Crystal & Symmetry & Method & Remark & Formation energy [eV per atom] \\
\hline
Ta3Fe5 & R32 & PBEsol & - & -0.10 \\
Ga7P2As3Sb2 & Cm & r2SCAN & - & -0.37 \\
ordered ZrTe0.5Se0.5 & P-1 & PET-OMat-S (machine-learned potential) & - & -1.05 \\
Li2LaRh & Cmcm & PBEsol & - & -0.24 \\
TlTiSe2 & C2/c & LAK & doubtful: it includes the strain energy of another functional's geometry & -0.97 \\
MnCr2SiSe6 & R3 & r2SCAN & - & -0.65 \\
Ba2CoZnN & P4/mmm & PBEsol & - & -0.34 \\
CoPt2Al2 & Imm2 & PET-OMat-S (machine-learned potential) & - & -0.52 \\